DFT results

1. La4Mg7Ge6 (space group No. 12): r2SCAN mean interband ε2 from 800 to 2500 nm 18
2. Zr2IrGa8 (space group No. 123): r2SCAN plasma frequency 5.17 eV, rms Fermi velocity 7.18 ×10⁵ m/s, resistivity times mean free path 14.2 ×10⁻¹⁶ Ω m², lowest plasma frequency 3.78 eV, highest plasma frequency 5.74 eV, resistivity times mean free path along best axis 11.7 ×10⁻¹⁶ Ω m²
3. CaScRuO6 (space group No. 163): r2SCAN nearest neighbours (Ru–O) 1.88 Å, nearest neighbours (Sc–O) 2.08 Å, nearest neighbours (Ca–O) 2.36 Å
4. Sc3Au2Al (space group No. 123): r2SCAN unscreened plasma energy of free electrons 4.07 eV, least unscreened plasma energy over polarisations 2.97 eV, lowest plasmon 12.61 eV, plasmonic quality −ε1/ε2 at 633 nm 0.22, sunlight absorbed by an opaque piece 44 %, daylight through a 10 nm film 33 %
5. TiPd2CuAu (space group No. 11): r2SCAN mean interband ε2 from 800 to 2500 nm 33
6. NiAs-type ZrTe (space group No. 194): r2SCAN mean interband ε2 from 800 to 2500 nm 36
7. C16H14K2N6O5 (space group C2): r2SCAN+rVV10 electron mass (along a) 3.2 m_e, electron mass (along b) 3.6 m_e
8. Ba2Mg5Sn3 (space group Ibam): r2SCAN states at Fermi level with spin-orbit coupling 0.25 per eV per atom
9. CaNiAl2 (space group Cmcm): r2SCAN colour CIELAB (L*) 73, colour CIELAB (a*) 4, colour CIELAB (b*) -3, colour CIELAB (C*) 5
10. Sc2Rh3Au3 (space group No. 47): r2SCAN volume 16.1 Å³/atom
11. C2Br2F4 (space group No. 14): r2SCAN+rVV10 volume 17.2 Å³/atom
12. K2Cr2US6 (space group No. 12): r2SCAN energy above hull 19 meV/atom, cohesive energy 4.33 eV/atom, density 3.86 g/cm³, formation energy with spin-orbit coupling -1.437 eV/atom